Simulation summary

We ran RPBE on rescaled r²SCAN geometries on cleavage along a (110) plane doped with S at Mo sites in cubic molybdenum (#229) (3.56 S per nm² or 1 per 4 primitive cells of the plane, neutral cell, cut between atomic planes 2.23 Å apart) (remark: the same calculation in r2SCAN missed its lab check) and found that its change in the relaxed work of separation per S atom (its segregation energy from the crystal to the new surface, negative if it embrittles) is -2.76 eV and its relative change in the relaxed work of separation (from the pure crystal's) is -29.3 %.

When the reaction Ru(dmbd)(CO)3 → C9H9O3Ru* + H* (by C-H scission; Ru(dmbd)(CO)3 = tricarbonyl(2,3-dimethylbutadiene)ruthenium) on native oxide of molybdenum, modeled as amorphous MoO3 with 4.1 OH per nm² (1.46 nm² cell) is calculated with r²SCAN+rVV10 (remark: this method missed its lab check on barriers; an electron probably moves on adsorption; from a constrained structure, not a true saddle; one patch of a glass that a learned potential made), the activation barrier (from the adsorbed state) is 1.42 eV.

When the O atom (of those within 4 Å) whose 1s level changes most at an O vacancy (charge +2) in a-Ga2O3 is calculated with r2SCAN (remark: such values missed their lab check; a learned potential made the glass; some sites aren't minima in HSE06; some sites include a lasting rearrangement of the glass), the size of the quadrupole coupling C_Q of ¹⁷O (mean over 16 sites) is 5.64 MHz, the size of the quadrupole coupling C_Q of ¹⁷O (lowest of 16 sites) is 3.55 MHz, the size of the quadrupole coupling C_Q of ¹⁷O (highest of 16 sites) is 7.66 MHz and the scatter (1σ) of the size of the quadrupole coupling C_Q of ¹⁷O (over 16 sites) is 1.18 MHz.

We ran r²SCAN+rVV10 on one Ar atom in Al2SiO5 (amorphous) (remark: not checked against measurements; a learned potential made the glass; in some cells counted from a lower form of the glass) and found that its solution energy at the lowest site (from the free gas, negative if bound, median over 5 cells) is 0.27 eV and its solution energy at the lowest site with zero-point energy (from the free gas, negative if bound, median over 5 cells) is 0.29 eV.

When a surface Si atom (bonded to 3 Si, and to Mo of the adsorbate; 0.3 Å below the adsorbate-free surface's top heavy atom) beside reacted MoOCl4 (split into Cl2MoO (on Si) and 2 × Cl (on Si)) on bare Si(100) p(2×2) surface with tilted dimers (coverage 0.85 per nm²) is calculated with r²SCAN+rVV10 (remark: other products may be lower), the shortest bond length Si-Si is 2.35 Å, the longest bond length Si-Si is 2.58 Å and the bond length Si-Mo (to the adsorbate) is 2.32 Å.

We ran r²SCAN + SOC + a Boltzmann size-effect model on cubic Laves phase Al2La (Fd-3m) (averaged over orientations, single crystal with fully diffuse surfaces) (remark: not checked against measurements; its bulk resistivity comes from a calculation that missed its lab check) and found that its thin-film resistivity at 295 K (5 nm thick) is 69.2 μΩ cm, its thin-film resistivity at 295 K (10 nm thick) is 60.4 μΩ cm, its thin-film resistivity at 295 K (20 nm thick) is 56.1 μΩ cm and its thin-film resistivity at 295 K (50 nm thick) is 53.6 μΩ cm.

When 4-atom Sb cluster on the unpassivated (001) surface of β-Mo2N-type tetragonal W2N (lowest form found, unreacted with the surface) is calculated with RPBE (remark: the same calculation in r2SCAN+rVV10 missed its lab check; the surface is metastable, as it has a lower form), the binding energy per atom against isolated adatoms (positive if bound) is -0.63 eV, the energy to detach one atom as an isolated adatom is -0.25 eV, the binding energy per atom against free atoms (positive if bound) is 3.56 eV and the energy to split into adsorbed clusters of 2 and 2 atoms is 1.67 eV.

We ran HSE06 on r²SCAN+rVV10 geometries on an m-HfO2 (-111) slab in vacuum (P21/c, 3 cation layers) (with 4 × (O replaced by 2 F) on each face per 44 Å² cell) (remark: not checked against measurements; the k-mesh can miss a band edge) and found that its electron affinity (from the bulk band edge, mean of both faces) is 5.10 eV.

We ran r²SCAN+rVV10 on a free-standing α-Al2O3(01-12) slab (corundum, R-3c) with 3 cation layers (indexed on a 4.8 × 4.8 × 13.0 Å cell, bare) (remark: not checked against measurements) and found that its mean bond length of O bound to 3 cations (at the face with the lower vacuum level) is 1.84 Å, its mean Bader charge of O bound to 3 cations (at the face with the lower vacuum level) is -1.65 e, its mean bond length of O bound to 4 cations (at the face with the lower vacuum level) is 1.93 Å and its mean Bader charge of O bound to 4 cations (at the face with the lower vacuum level) is -1.68 e.

When the isolated neutral He–Ru diatomic system (lowest electronic state found) is calculated with scalar-relativistic r²SCAN, the highest occupied orbital energy (0.07 Å apart) is -3.22 eV, the highest occupied orbital energy (0.1 Å apart) is -3.02 eV, the highest occupied orbital energy (0.125 Å apart) is -4.62 eV, the highest occupied orbital energy (0.15 Å apart) is -4.66 eV, the highest occupied orbital energy (0.2 Å apart) is -4.00 eV and the highest occupied orbital energy (0.25 Å apart) is -4.74 eV.

When a surface Zn atom (bonded to 3 O, and to Cl of the adsorbate; 1.7 Å below the adsorbate-free surface's top heavy atom) beside reacted SiH2Cl2 (split into ClH2Si (on O and Zn) and Cl (on Ga)) on bare amorphous InGaZnO4 (coverage 0.86 per nm²) is calculated with r²SCAN ΔSCF on r²SCAN+rVV10 geometries (remark: its lab check passed, but had no case like this; one small patch, and a learned potential made the glass; its calibration, in a metal, may not carry over; other products may be lower), the core-level Zn 2p3/2 binding energy (from the vacuum level of the adsorbate-free surface, calibrated to one measured line) is 1027.67 eV.

We ran r²SCAN+rVV10//rev-vdW-DF2 on CH2C adsorbed on Al/Co-terminated CoAl(110) (remark: the same calculation in rev-vdW-DF2 missed its lab check; the slab's lower magnetic state isn't used) and found that its formation energy (against CH4(g) and H2(g)) is 1.79 eV.

When amorphous GaZnO_x with Ga/Zn = 2/1 (atomic ratio) is calculated with r2SCAN (remark: a learned potential made the glass; sensitive to soft modes), the ionic part of the static dielectric constant is 7.2.

We ran rev-vdW-DF2//r²SCAN+rVV10 on the reaction SiH3* + H* → SiH2* + H2(g) (elimination from an adsorbed fragment; the group's H leaves with the other site's H) at two bonded surface atoms (Ge-SiH3 and Ge-H) on Ge(110) surface with its remaining dangling bonds terminated by H (1.36 nm² cell) (remark: not checked against measurements) and found that its reaction energy (to the separated products, at the best site found) is 1.45 eV.

When WF6* + B* → WF5* + BF* on W(110) is calculated with harmonic transition-state theory on rev-vdW-DF2 (remark: this method missed its lab check on barriers; an adsorbed state has a lower form, perhaps behind a barrier; DFT didn't follow the whole path), the log10 of the forward rate constant in s⁻¹ (200 °C, per site at unit coverages) is 5.8, the log10 of the forward rate constant in s⁻¹ (300 °C, per site at unit coverages) is 6.9 and the log10 of the forward rate constant in s⁻¹ (400 °C, per site at unit coverages) is 7.7.

We ran PBEsol on zinc blende Al0.75Sc0.25N with B on 4.17% of the cation sites (stress-free, one quasi-random Al34Sc12B2N48 cell) (remark: not checked against measurements) and found that its energy relative to the wurtzite phase is 86.6 meV per formula unit.